First-principles data

HSE06 run on copper selenophosphate (P-43m, #215), biaxial ε∥ = -1%, (001) plane finished: energy relative to the unstrained structure = 0.982 meV atom⁻¹, mean in-plane stress σ∥ (positive = tensile) = -0.758 GPa
HISS run on PdTe5 (P2/m, #10), +5.4% shear deformation between [100] and [010] finished: lowest zone-centre optic mode frequency (negative when imaginary) = 26.90 cm-1
r2SCAN run on Sr2Bi3 (Immm) finished: θD from the mean sound velocity = 158.3 K
r²SCAN+SOC run on TaIr2In (I4/mmm, #139) finished: near-Fermi-level density of states (DOS, window half-width ≈ 0.2 eV) = 0.203 states/eV per atom, ⟨vF⟩ = 3.849 10⁵ m/s
r2SCAN run on Cu2CdSiSe2Te2 (Fmm2) finished: ΔEf = -0.3 eV atom⁻¹
r2SCAN run on gallium antimonide, biaxial ε∥ = -1.5%, (110) plane finished: energy relative to the unstrained structure = 4.890 meV atom⁻¹, mean in-plane stress σ∥ (positive = tensile) = -1.842 GPa
SevenNet-l3i5 (machine-learned potential) run on Ni2PdIn (P4/mmm, #123) finished: Voigt–Reuss–Hill shear modulus = 51.14 GPa, modulus of elasticity (Hill average) = 136.4 GPa, elastic stiffness c11 = 187.6 GPa, elastic stiffness c12 = 123.1 GPa, elastic stiffness c13 = 111.2 GPa, elastic stiffness c33 = 169.8 GPa
N12 run on Sr4Zn2SbAsBi2 (Cm) finished: V/N = 31 Å³ per atom
PET-OMAD-S (machine-learned potential) run on SrZn3S4 (P4/mmm, #123) finished: ΔEf = -0.8 eV atom⁻¹
r2SCAN run on Cd6S3SeTe2 (C2/m, #12) finished: V/N = 23 Å³ per atom
HSE06 run on AgZn2InSe4 (I-42m), -4.5% biaxial strain in the (001) plane finished: V/N = 25 Å³ per atom
r2SCAN run on Ba2Ag2Bi2Se5S (Pm) finished: hole conductivity effective mass (directional harmonic mean) = 1.266 m0, maximum zone-centre vibrational frequency of the computational cell = 209.8 cm-1, ΔH_mix relative to BaAgBiSe3 (P21/m) and BaAgBiS3 (P21/m) = 2.797 meV atom⁻¹
PBEsol run on ZnPtPd2 (P4/mmm) finished: V/N = 14 Å³ per atom
r2SCAN run on Ti2Co3Cu (R-3m, #166) (remark: doubtful: the cells may be in different spin or electronic states, so their differences needn't come from the stated change) finished: near-Fermi-level density of states (DOS, window half-width ≈ 0.2 eV) = 0.931 states/eV per atom
G0W0+BSE run on Ag2PbGeCl6 (R3, #146) finished: EB of the lowest-lying direct exciton = 1.062 eV, energy of the lowest optically active exciton = 4.525 eV, n_BSE(589 nm) = 1.975
GW (G0W0 from r²SCAN) run on CsLi2F3 (Immm, #71) finished: theoretical band-gap energy = 11.1 eV
PET-MAD-S 1.6 (machine-learned potential) run on Rb3NbSeTe3 (R3m, #160), biaxial ε∥ = -1.2%, (0001) plane finished: energy relative to the unstrained structure = 0.828 meV atom⁻¹, mean in-plane stress σ∥ (positive = tensile) = -0.262 GPa
HSE06 run on BaSr2NiO4 (C2/c, #15), at 7.5 gigapascals finished: magnetization M = 0.2 μ_B/atom
optPBE-vdW run on Re2GaC (R3m, #160) (remark: without LO-TO splitting) finished: highest Γ-point phonon frequency = 649 cm-1
PBEsol+DMFT run on SrMnGe (P4/nmm, #129) finished: maximum PM-phase persistent d-shell moment = 2.566 Bohr magnetons, largest instantaneous d-electron local moment = 3.000 Bohr magnetons
DD-r²SCANH+SOC run on β-hafnium molybdate finished: theoretical band-gap energy = 5.3 eV
PBEsol run on Y2ZrO5 (Cmcm) finished: Voigt–Reuss–Hill shear modulus = 66.14 GPa, modulus of elasticity (Hill average) = 174.2 GPa, νH = 0.317, isotropic aggregate VP = 6.858 km/s, polycrystalline transverse sound velocity = 3.553 km/s
r²SCAN-L run on HgPbSn2Te4 (P2/m) (remark: doubtful: it includes the strain energy of another functional's geometry) finished: ΔEf = -0.3 eV atom⁻¹
PBEsol+SOC run on trimanganese silicide (Pm-3n, #223) finished: magnetization M = 0.4 μ_B/atom